When LaAgO3 (Ama2) is calculated with SevenNet-l3i5 (machine-learned potential), the atomic volume is 15.5 Å3/atom.
We ran HSE06 hybrid DFT on L12 TiAl3 and found that its atomic volume is 15.5 Å3/atom.